With HSE06, we obtain for CuCdAlS3 in Cm, #8 a calculated lowest direct bandgap of 1.94 eV, a ρ of 3.99 g/cm^3 and an energy relative to competing phases of 30 meV/atom.

Calculations on Al2TeS2 in I41md, #109 with DD-RSH-CAM with spin-orbit coupling yield a calculated energy by which the lowest direct gap exceeds the band gap with the DD-RSH-CAM functional of 0.04 eV.

Calculations on the (311) surface of Ag3TaSe4 in P-43m with r2SCAN+rVV10 (remark: may be polar) yield a surface energy of 0.57 J/m^2.

Calculations on the (10-1) surface of Zr2NiAs in P21/m (no spin) with r2SCAN+rVV10 yield a WF of 3.16 eV.

Calculations on Cd8TeS7 in F-43m, #216 with HSE06 yield an E_f of -0.73 eV per atom.

Calculations on the (10-2) surface of MnFeB in C2/m with r2SCAN yield a surface energy of 2.52 J/m^2.

With r2SCAN, we obtain for Ho3Cu2Ga4 in P3m1, #156 (remark: 4f moments left out) a magnetization M of 0.00 Bohr magnetons per atom.

With r2SCAN, we obtain for Hg(OH)F in P212121, #19 a ρ of 7.69 g/cm^3, an energy relative to competing phases of -25 meV/atom and a cohesive energy of 2.77 eV per atom.

With an optimally tuned hybrid with spin-orbit coupling, we obtain for Cu3TaTe2S2 in Cmm2, #35 a calculated energy gap of 2.13 eV.

As measured, MnSi (P213) has a formation enthalpy of -14.48 kcal/mol (298 K). Calculations on FeSi-type MnSi with r2SCAN+rVV10 yield an E_f of -0.37 eV per atom.

Calculations on SrCa3O4 in R-3m, #166 with r2SCAN yield a high-frequency relative permittivity of 3.54, a min. optical phonon freq. (Γ point) of 104 cm⁻¹ and a highest zone-centre vibrational frequency including the LO shift of 544 cm⁻¹.

With r2SCAN, we obtain for Ba2AlGe2 in P42/mmc, #131 a maximum local magnetic moment of 0.10 μB, a saturation magnetization of 0.00 T, a spin polarization ratio at the Fermi energy (absolute value) of 0.00 % and an energy by which FM order is favored over the best competing order of -10 meV per magnetic atom.